Computed values

Ge6SSe3Te2 [P1], neutral S interstitial, 36-atom cell, from the pure elements by MACE-MPA-0 (machine-learned potential) → defect formation energy 0.99 eV
Ba$_{2}$Ga$_{7}$Sn [P$\bar{4}$m2], neutral Ga monovacancy (site 3 of 5), relative to the pure elements, supercell of 30 atoms by MACE-MPA-0 (machine-learned potential) → defect formation energy 0.53 eV
AgFeI4 [I-4], neutral Ag vacancy, 30-atom cell, from the pure elements by SevenNet-l3i5 (machine-learned potential) (remark: not the ground state; doubtful: it relaxed to a cell whose proportions differ from the given one's by over 8%) → defect formation energy 0.40 eV
Hg$_{5}$ZnS$_{6}$ [P3m1], neutral S monovacancy (site 2 of 6), relative to the pure elements, supercell of 36 atoms by HSE06 (remark: doubtful: it includes the strain energy of another functional's geometry) → defect formation energy 1.54 eV
Y$_{3}$Cu$_{2}$Al [P4/mmm], neutral Al monovacancy, relative to the pure elements, supercell of 24 atoms by r²SCAN → defect formation energy 1.66 eV
Nb$_{3}$Bi [Pm$\bar{3}$n], neutral Nb monovacancy, 32-atom supercell, Bi-rich conditions by r²SCAN → defect formation energy 2.05 eV
Zr3PdCu2Al3 [P31m], neutral Zr-on-Cu antisite, 27-atom cell, from the pure elements by r²SCAN → defect formation energy 2.74 eV
Sr2Au3Bi [Fmmm], neutral Au vacancy (site 1 of 2), 36-atom cell, from the pure elements by GGA-PBEsol → defect formation energy 1.04 eV
In7PAs4Sb2 [R3m], neutral In vacancy (site 1 of 7), 42-atom cell, from the pure elements by GGA-PBEsol (remark: doubtful: it relaxed to a cell whose proportions differ from the given one's by over 8%) → defect formation energy 3.25 eV
Ga$_{4}$Al$_{3}$AsSb$_{6}$ [P1], neutral Ga monovacancy (site 3 of 4), relative to the pure elements, supercell of 42 atoms by PET-OMat-S (machine-learned potential) → defect formation energy 2.06 eV
Ag5CuAl4 [Pm], neutral Ag vacancy (site 5 of 5), 40-atom cell, from the pure elements by PET-OMat-S (machine-learned potential) → defect formation energy 0.75 eV
LaRh2CoB [P4/mmm], neutral Co-on-La antisite, 30-atom cell, from the pure elements by vdW-DF-cx (remark: doubtful: it includes the strain energy of another functional's geometry) → defect formation energy 3.67 eV
Ti3Co2Ga3 [P31m], neutral Ga vacancy, 24-atom cell, from the pure elements by r²SCAN → defect formation energy 2.64 eV
Rh$_{6}$SnSb [Fm$\bar{3}$m], neutral Sn monovacancy, relative to the pure elements, supercell of 32 atoms by MACE-MPA-0 (machine-learned potential) → defect formation energy 3.40 eV
HfTiMo$_{2}$N$_{2}$ [Pm], neutral Hf self-interstitial, relative to the pure elements, supercell of 24 atoms by SG4 (remark: doubtful: it includes the strain energy of another functional's geometry) → defect formation energy 6.60 eV
LaNiO3 [Imma], neutral La vacancy, 40-atom cell, from the pure elements by r²SCAN → defect formation energy 11.86 eV
TaNb5As2P4 [P1], neutral As-on-Nb antisite (site 5 of 5), 48-atom cell, from the pure elements by r²SCAN → defect formation energy 4.48 eV
Al7As4Sb3 [Cm], neutral As-on-Sb antisite (site 3 of 3), 28-atom cell, from the pure elements by optB88-vdW (remark: doubtful: it includes the strain energy of another functional's geometry) → defect formation energy -0.79 eV
SnGe$_{11}$Si$_{4}$ [P1], neutral Ge monovacancy (site 4 of 11), relative to the pure elements, supercell of 32 atoms by HSE06 (remark: doubtful: it includes the strain energy of another functional's geometry) → defect formation energy 3.12 eV
Ge$_{4}$S$_{2}$SeTe [R3m], neutral Se antisite on the Te site, relative to the pure elements, supercell of 32 atoms by r2SCAN+SOC (remark: doubtful: it includes the strain energy of another functional's geometry) → defect formation energy -0.45 eV
PdBiSe [P3m1], neutral Se monovacancy, relative to the pure elements, supercell of 27 atoms by r2SCAN+SOC (remark: doubtful: it includes the strain energy of another functional's geometry) → defect formation energy 1.37 eV
ScPt$_{2}$Zn [I4/mmm], neutral Zn antisite on the Sc site, relative to the pure elements, supercell of 32 atoms by r2SCAN+SOC → defect formation energy 1.85 eV
Na$_{3}$Ca$_{3}$InP$_{4}$ [P6$_{3}$mc], neutral Ca monovacancy, relative to the pure elements, supercell of 44 atoms by r²SCAN → defect formation energy 4.38 eV
MgWPt$_{2}$ [P4/mmm], neutral Mg monovacancy, relative to the pure elements, supercell of 32 atoms by HSE06 (remark: doubtful: it includes the strain energy of another functional's geometry) → defect formation energy 1.82 eV